1. HfO<sub>2</sub> in the polar orthorhombic Pca2_1 structure with Se substituted on 3.12% of the anion sites, homogeneous switching, Pca2_1 → Pbcm → Pca2_1 with O crossing the cation planes, stress-free Hf<sub>32</sub>O<sub>62</sub>Se<sub>2</sub> cell: r2SCAN+rVV10 (remark: not checked against measurements) switching barrier 105.6 meV per formula unit, energy of the reversed state relative to the start, with the dopants left in place 0.1 meV per formula unit, spontaneous polarization (half the charge switched along c) 58.5 μC/cm²
2. HBr adsorbed on bare amorphous Al2O3, coverage 0.90 per nm², reacted: split into Br (on Al) and H (on O), 1 Br-H bond opened: RPBE-D3//r2SCAN+rVV10 (remark: not checked against measurements; one small patch, and a learned potential made the glass; other products may be lower) reactive adsorption energy from the gas (negative if exothermic) -2.17 eV
3. aminated monoclinic-phase HfO<sub>2</sub>(001) surface with 3.8 nm⁻² bridging NH<sub>2</sub> plus 3.8 nm⁻² bridging OH, band of the symmetric N-H stretch of weakly hydrogen-bonded NH2 bonded to two Hf (one mode per cell) at the reacting site after the step N-H* + MoO2Cl2 → N-MoO2Cl* + HCl, simulation cell of 1.1 nm²: DFT (PBEsol) (remark: not checked against measurements; the product may have lower forms; rough, from few k-points) infrared intensity (per cell, summed over both in-plane directions) 73 km/mol
4. polar orthorhombic HfO<sub>2</sub> (space group Pca2_1) with 6.25% of the cations replaced by Sc and 3.12% of the anions replaced by H, stress-free, one SQS (Hf<sub>30</sub>Sc<sub>2</sub>O<sub>62</sub>H<sub>2</sub>), homogeneous switching, polar layers become spacers and spacers become polar: r2SCAN+rVV10 mean travel of the anions relative to the cations 0.563 Å, effective charge of an anion over its travel -1.91 e
5. an O vacancy with added H near the interface of amorphous Al2O3 on amorphous InGa3Zn2O8, 2.0 Å into the amorphous Al2O3 from interface 1: hybrid DFT (HSE06) (remark: one site in one model; the defect moves or rebonds away from this site; an unsure charge correction; a lower structure may be missing; the passivant doesn't stay bonded at the defect; binding against interstitial H probably comes from the glass's unlike sites, not an attraction; includes a wider rearrangement of the stack; not checked against measurements) binding energy (positive if bound) relative to interstitial H 4.1 Å into the amorphous Al2O3 (Fermi level at mid-gap of amorphous InGa3Zn2O8) 0.35 eV
6. fully OH-capped 4H-SiC(0001) surface, one OH per topmost Si, ordered monolayer of the silanetriol C11H24O3Si (O-H* + R-Si(OH)3 → O-Si(OH)2R* + H2O, R = undec-10-enyl), Γ = 3.49 molecules nm⁻², 2/cell: rev-vdW-DF2 (remark: this kind of calculation missed its lab check; on the hexagonally stacked one of this polytype's two terraces; such changes were mostly too negative; the silanes aren't cross-linked; the uncoated slab has two close forms, which differ in work function) change in work function on coating (the step in the vacuum level, with no band bending) 1.03 eV
7. bare Ag(111) surface, ordered monolayer of the phosphonic acid C18H39O3P (R-PO(OH)2 → RPO3* + H2, R = octadecyl), Γ = 3.97 molecules nm⁻², 2/cell: rev-vdW-DF2 number of gauche bonds in the tails 0 per cell, mean number of bonds to the surface 6 per molecule, mean bond length from the molecule's O to the surface's Ag 2.36 Å
8. the reaction HCOOH* → COOH* + H* on Mo(321) precovered with 1.2 PhEt per nm², 1.67 nm² cell, PhEt: ethylbenzene: harmonic transition-state theory on rev-vdW-DF2 (remark: this method missed its lab check on clean surfaces' barriers) log10 of the forward rate constant in s⁻¹ (200 °C) 10.0, log10 of the forward rate constant in s⁻¹ (300 °C) 10.5, log10 of the forward rate constant in s⁻¹ (400 °C) 10.9, log10 of the backward rate constant in s⁻¹ (300 °C, per site at unit coverages) 4.0